Formula, System, Functional, Remark, XPS chemical shift of Al 2p3/2 from the substrate component [eV]
amorphous Al2O3 with 7.2 F atoms/nm², "surface Al atom (bonded to F and 4 O, and to N of the adsorbate; 1.6 Å below the adsorbate-free surface's top heavy atom) beside intact adsorbed trisilylamine, θ = 0.90 nm⁻²", HSE06 ΔSCF on r2SCAN+rVV10 geometries, "its lab check passed, but had no case like this; one small patch, and a learned potential made the glass; the surface is metastable, as it has a lower form", 0.54